Computed values

Q: What does r2SCAN+rVV10 give for Au (111) on a BiI$_3$ (0001) substrate?
A: The shortest distance across is 3.13 Å and the interface dipole is 0.746 eV.

Q: What does HSE06 + spin-orbit coupling give for In0.5Ga0.5As/In0.5Al0.5As0.8125P0.1875 on InP(001)?
A: The electron barrier from the first layer into the second is 0.572 eV, the hole barrier from the first layer into the second is 0.318 eV, the calculated first layer's gap is 0.652 eV and the calculated second layer's gap is 1.54 eV.

Q: What does r2SCAN+rVV10 give for Fm-3m Xe(100) on I-42m Ag2ZnSnS4(001)?
A: The work of separation is 0.193 J/m², the shortest distance across is 3.34 Å and the interface dipole is -0.466 eV.

Task: estimate the r2SCAN+rVV10 with HSE06 band edges result for the Bi$_2$Te$_2$Se (0001)/BaF$_2$ (111) heterojunction.
Answer: valence offset (film less substrate) 3.59 eV and conduction offset (film less substrate) -4.95 eV